SrInAlTe4 [P4/nbm]; HSE06 hybrid DFT; calculated E_g (direct): 1.75 eV; calculated E_g (with SOC): 1.30 eV
IrTi5 [#65]; r2SCAN meta-GGA; average volume per atom: 16 Å3/atom